{"formula": "ZrIr3Al2", "sg": "#123", "xc": "r²SCAN", "electrons per atom (filled shells, Zr 4d)": 3.0, "band centre from the Fermi level (filled shells, Zr 4d) [eV]": -2.79, "electrons per atom (filled shells, Ir 5d)": 8.1, "band centre from the Fermi level (filled shells, Ir 5d) [eV]": -3.17, "electrons per atom (filled shells, Al 3p)": 2.2, "band centre from the Fermi level (filled shells, Al 3p) [eV]": -4.72}
{"formula": "K3PrDy2Te6", "sg": "#12", "xc": "HSE", "remark": "4f levels left out", "calculated band gap [eV]": 1.89}
{"formula": "Ba3P2", "sg": "#122", "xc": "r²SCAN+rVV10", "mean Bader charge (Ba) [e]": 1.25, "mean Bader charge (P) [e]": -1.88}
{"formula": "Ba2Ir3As4", "sg": "Fmmm", "xc": "r²SCAN", "calculated band gap with spin-orbit coupling [eV]": 0.00}